| Compound | Symmetry | Method | Bulk modulus [GPa] |
|---|---|---|---|
| Ca₈MgNiPtCd | Imm2 | r2SCAN | 31 |
| MgNiZn | Cmcm | r2SCAN | 97 |